Crystal; Space group; Case; Theory; Remark; Transverse orbital magnetoresistance Δρ/ρ (averaged over three axes, with field times mean free path at 100 T nm) [%]; Transverse orbital magnetoresistance Δρ/ρ (averaged over three axes, with field times mean free path at 1000 T nm) [%]; Longitudinal orbital magnetoresistance Δρ/ρ (averaged over three axes, with field times mean free path at 100 T nm) [%]; Longitudinal orbital magnetoresistance Δρ/ρ (averaged over three axes, with field times mean free path at 1000 T nm) [%]
CdMo6S8; R-3; r2SCAN structure; LAK + Boltzmann transport with a constant mean free path; not checked against measurements; 1.4; 35; 0.96; 23
PbZn₅La₂; Cmcm, no. 63; r2SCAN structure, axes a < c < b; PBEsol + Boltzmann transport with a constant mean free path; not checked against measurements; 3.2; 78; 1.6; 31
Cu₄Bi₇S₁₂; C2/m, no. 12; r2SCAN structure, axes b < c < a; LAK + Boltzmann transport with a constant mean free path; not checked against measurements; 1.4; 55; 0.71; 17
Rh₂SrAs₂; I4/mmm, no. 139; r2SCAN structure; r2SCAN + Boltzmann transport with a constant mean free path; not checked against measurements; 0.89; 33; 0.30; 9.9